When ordered Sr0.5Ca0.5GeO3 (Pmma, no. 51) (superlattice with a 2 + 2 repeat) is calculated with PBEsol, the incompressibility is 186 GPa.

When full-Heusler Sr2AuBi is calculated with HSE06, the average volume per atom is 32 A^3/atom.

When CdSSe2 (C2/m) is calculated with SevenNet-0 (machine-learned potential), the Debye temperature from elastic constants is 166.6 K.

We ran HLE17 on ZnSiAsP (I212121, no. 24) (superlattice with a 1 + 1 repeat) and found that its calculated electronic band gap is 2.1 eV.